Simulation summary

compound & space group & case & measured & theory & remark & result \\
\hline
GaAgSe2O8 & C2/m & - & - & r2SCAN meta-GGA & doubtful & directional harmonic mean hole mass ⟨1/m_h*⟩⁻¹ 4.361 m_0 \\
GaS & R-3m & +2.4% [11-20] uniaxial strain, lateral dimensions fixed & - & r2SCAN+D3(BJ) & - & directional harmonic mean hole mass ⟨1/m_h*⟩⁻¹ 0.460 m_0; strain energy per atom 4.240 meV per atom; uniaxial stress (+ tensile, − compressive) 2.696 GPa \\
Mg6SSeTe4 & P3m1 & +3.38% shear strain between [0001] and [11-20] & - & mBJ & - & directional harmonic mean hole mass ⟨1/m_h*⟩⁻¹ 0.725 m_0 \\
LaSnO2Br & Cm & - & - & N12 & doubtful & directional harmonic mean hole mass ⟨1/m_h*⟩⁻¹ 1.185 m_0 \\
CsCN & R3m & - & - & BEEF-vdW & - & directional harmonic mean hole mass ⟨1/m_h*⟩⁻¹ 2.490 m_0 \\
monoclinic AgCNS & - & +3% [100] uniaxial strain, lateral dimensions fixed & - & DFT (PBEsol) & - & directional harmonic mean hole mass ⟨1/m_h*⟩⁻¹ 1.060 m_0; strain energy per atom 1.458 meV per atom; uniaxial stress (+ tensile, − compressive) 1.083 GPa \\
GaAlCu2Se4 & I-4 & - & - & rSCAN & - & directional harmonic mean hole mass ⟨1/m_h*⟩⁻¹ 0.341 m_0; median of the energy distribution of optical transitions 5.003 eV \\
SnCaSb2O8 & C2/m & - & - & SCAN & - & directional harmonic mean hole mass ⟨1/m_h*⟩⁻¹ 1.660 m_0 \\
CS2 & Pnma & - & - & DFT-LDA & - & directional harmonic mean hole mass ⟨1/m_h*⟩⁻¹ 1.562 m_0 \\
C8O4Te2 & Pnnm & - & - & r2SCAN+D4 & - & directional harmonic mean hole mass ⟨1/m_h*⟩⁻¹ 0.654 m_0 \\
SO2 & Aea2 & under 1 GPa & - & DFT-LDA & - & directional harmonic mean hole mass ⟨1/m_h*⟩⁻¹ 1.387 m_0 \\
33R-SiC & - & (10-10)-plane biaxial strain: +2.4% & SiC (6H, P63mc): hole mass = 1 m_e (p-type, Hall measurements) & r2SCAN meta-GGA & - & directional harmonic mean hole mass ⟨1/m_h*⟩⁻¹ 0.620 m_0; strain energy per atom 20.31 meV per atom; ⟨σ_∥⟩ (tension positive) 12.71 GPa \\